First-principles data

At the DFT (r2SCAN) level, Be2Si2As3P in C2 shows a calculated density of 3.73 g cm⁻³, an energy relative to the most stable decomposition products of 5 meV/atom and a cohesive energy E$_c$ of 3.94 eV atom⁻¹. According to hybrid DFT (HSE06), Ra5Sb2O2 in P4/mmm has a calculated E$_g$ (direct) of 0.93 eV. At the revTPSS level, YPd4Au3 in Pmma shows a total magnetic moment per atom of 0.0 μ_B/atom. According to DFT (r2SCAN), Ba2CaSeO6 in Fm-3m has a mean atomic volume of 14 A^3/atom. According to DFT (r2SCAN), rhombohedral NaIrS$_2$ in No. 166 has a total magnetic moment per atom of 0.0 μ_B/atom. According to r2SCAN+rVV10, In2GeTe in I-42d has a calculated density of 5.54 g cm⁻³, an energy relative to the most stable decomposition products of 6 meV/atom and a cohesive energy E$_c$ of 3.18 eV atom⁻¹. At the DFT (r2SCAN) level, a (10$\bar{1}$2)-oriented hexagonal Pt$_2$Si$_3$ surface in No. 194 (remark: perhaps lowered by a distortion) shows a γ$_{surf}$ of 1.2 J/m². At the DFT (r2SCAN) level, monoclinic Mg$_8$Pt$_2$Sn in No. 12 (remark: the crystal is unstable) shows a ΔE for loss of Mg(s) of 0.15 eV per Mg atom.